gaseous In(vinyl)⁻, doublet, anion of: vinylindium by ωB97X-D3(BJ) -> zero-point vibrational energy 1.075 eV, lowest normal-mode frequency (harmonic) 159 cm^-1, highest harmonic vibrational frequency 3111 cm^-1
H-covered Si(001)-2×1, reaction Ge2H6(g) + H* → GeH3* + GeH4(g) (exchange with a surface group; the molecule's Ge atom gives one of its own H atoms to the leaving group, and takes the surface's) at a surface Ge atom next to Si, 2.36 nm² cell by ωB97M-V//r2SCAN+rVV10 with a CCSD(T) cluster correction (remark: not checked against measurements) -> adsorption energy before reaction (negative if bound) -0.48 eV, reaction energy after desorption of the gaseous product, relative to the separated reactants -0.32 eV, reaction energy to the adsorbed product state, referenced to the separated reactants, before desorption -0.61 eV, energy of desorption of the gaseous product 0.28 eV
gaseous tin dichloride (SnCl2), Sn atom (bonded to 2 Cl), isolated molecule by r2SCAN ΔSCF on r2SCAN+rVV10 geometries -> core-level Sn 3d5/2 binding-energy shift (relative to Sn bonded to 4 C in gaseous SnMe4) 2.95 eV, initial-state part of the Sn 3d5/2 shift (relative to Sn bonded to 4 C in gaseous SnMe4) 2.47 eV, final-state (screening) part of the Sn 3d5/2 shift (relative to Sn bonded to 4 C in gaseous SnMe4) 0.48 eV
gaseous Nb(NtBu)F2⁺, singlet, cation of: (tert-butylimido)difluoroniobium by ωB97X-D3(BJ) -> zero-point vibrational energy 3.590 eV
wurtzite GaN (P63mc), Si on Ga's site next to interstitial H, charge 0, Cs symmetry, local vibrational mode: the 7th highest of 11, in a phonon gap by r²SCAN (remark: its lab check passed, but had no case like this) -> harmonic vibrational frequency 508 cm^-1, harmonic vibrational frequency with silicon-30 substituted for the defect's silicon-28 atom 506 cm^-1
nitrided SiO2 layer on the basal faces of 4H-SiC, model's 22 Si atoms bonded to four O in the amorphous SiO2 in a stack by PBEsol on HSE06 geometries (remark: atoms' shifts narrowly missed their lab check; one small model of the interface; the frozen core made Si's shifts 12% too large in test molecules; includes this model's interface dipole) -> mean initial-state Si 2p binding-energy shift (relative to the mean line inside the 4H-SiC) 0.94 eV, lowest initial-state Si 2p binding-energy shift (relative to the mean line inside the 4H-SiC) 0.54 eV, highest initial-state Si 2p binding-energy shift (relative to the mean line inside the 4H-SiC) 1.40 eV
a-SiO2 slab with 4.1 surface OH per nm², reaction O-[C5H15N2Si]* + Hf(NMe2)4 → O-Hf(NMe2)3* + [C5H15N2Si]NMe2 (Hf(NMe2)4 = tetrakis(dimethylamido)hafnium) at a full inhibitor layer of tris(dimethylamino)(methyl)silane (bound by SiMe(NMe2)3 + H* → SiC5H15N2* + C2H7N; 1.4 per nm²), less one molecule per cell,, 1.45 nm² cell, gas at 10 Pa by transition-state theory on HSE06-D3(BJ)//r2SCAN+rVV10 (remark: not checked against measurements; one patch of a glass that a learned potential made; the slab has a lower form; with estimated vibrations) -> log10 of the net rate per site in s⁻¹ at 150 °C, ignoring competing reactions -14.1, log10 of the net rate per site in s⁻¹ at 250 °C, ignoring competing reactions -12.4, log10 of the net rate per site in s⁻¹ at 350 °C, ignoring competing reactions -11.2
solution-phase Si–Br scission by HF (halogen-etched silicon model cluster Si(SiH3)3–Br, water as solvent), 3 further explicit waters, etchant at 1 mol/L, associative path by ωB97M-V/C-PCM//B3LYP-D4 (remark: this method missed its lab check) -> ΔG(separated reactants → reactant complex) at 25 °C 32.0 kJ mol⁻¹, ΔG(separated reactants → TS1) for Si-F formation with 2 H transfers at 25 °C 40.6 kJ mol⁻¹, G(adduct intermediate) − G(separated reactants) at 25 °C 6.7 kJ mol⁻¹, G_rel of the product complex (25 °C, reference: infinitely separated reactants) -3.3 kJ mol⁻¹
NiSi (Pnma, orthorhombic), self-supporting film (orientation (010), thickness 0.83 nm), 5 atomic layers, 300 K, current along [001] by r²SCAN (remark: not checked against measurements) -> ballistic electrical conductance per unit width with a rigid -0.2 eV shift of the Fermi level 4.36 G₀/nm, ballistic electrical conductance per unit width with a rigid -0.1 eV shift of the Fermi level 4.33 G₀/nm, ballistic electrical conductance per unit width with a rigid +0.1 eV shift of the Fermi level 5.80 G₀/nm, ballistic electrical conductance per unit width with a rigid +0.2 eV shift of the Fermi level 6.43 G₀/nm
gas-phase electron-impact dissociative ionization Cu(NH2) + e⁻ → NH2⁺ + Cu + 2e⁻ by r2SCAN-D4//ωB97X-D3(BJ) (remark: not checked against measurements) -> thermochemical threshold Eth(0 K) 13.66 eV
gaseous SiF, name: fluorosilylidyne radical by ωB97M-V//ωB97X-D3(BJ) (remark: not checked against measurements) -> IP_vert 7.26 eV, electron affinity (vertical) 0.67 eV, VDE of the anion 0.81 eV
amorphous In-Ga-Zn oxide (In:Ga:Zn = 1:3:2), Ga atom (neighbours O at 1.85, 1.88, 1.89, 2.07 and 2.10 Å; nearest metal Ga at 3.08 Å; 4.73 Å from the defect) at an O vacancy (charge +1; the missing O was bonded to 1 In and 2 Ga; nearest metals Ga at 1.8 Å, Ga at 1.9 Å, In at 2.7 Å, Zn at 3.4 Å and In at 3.5 Å) by LAK on r2SCAN geometries (remark: a learned potential made the glass; this form is never the stable one in HSE06) -> s-like net spin within the atom's PAW radius 0.003 electrons, np↑ − np↓ within the atomic PAW sphere 0.005 electrons, d spin density integrated over the atom's PAW sphere 0.002 electrons
(111) face of TiN with a full O adlayer, one-third H-capped, occupying the positions of the missing next N layer, surface Ti atom (bonded to 3 O, and to O and C of the adsorbate; 0.7 Å above the adsorbate-free surface's top heavy atom) beside intact adsorbed hexafluoroacetylacetone (enol), coverage 1.08 per nm² by PBEsol ΔSCF on r2SCAN+rVV10 geometries (remark: its lab check passed, but had no case like this; an idealized termination; its calibration, in a metal, may not carry over; a bond of the surface opens) -> Ti 2p3/2 BE (vs. EF, one-point calibration to experiment) 455.42 eV
Ir adatom on a free-standing 1H-MoSe2 monolayer with a V_Se2 column vacancy (top and bottom Se of the same column missing), where it lands by r2SCAN+rVV10 (remark: this method missed its lab check) -> atom-to-midplane distance of the sheet 1.70 Å
gaseous SnCl2(AsH3), name: (arsine)dichlorotin by ωB97X-D3(BJ) -> zero-point vibrational energy 0.729 eV, lowest normal-mode frequency (harmonic) 34 cm^-1, highest harmonic vibrational frequency 2370 cm^-1
Si–Ge bond oxidation in SiH2F-GeH3 (SiGe model cluster) by aqueous HO2⁻, 3 further explicit waters, etchant at 1 mol/L, an alternative to the lowest path found, multistep oxidation by r2SCAN-D4/SMD//B3LYP-D4 (remark: this method missed its lab check; rough, as a constrained structure stands in for a saddle; ωB97M-V's barriers for Ge and SiGe are far above those from measured etch rates) -> Gibbs energy of activation at 25 °C taken as the largest increase from the reactants or any preceding minimum 46.3 kJ mol⁻¹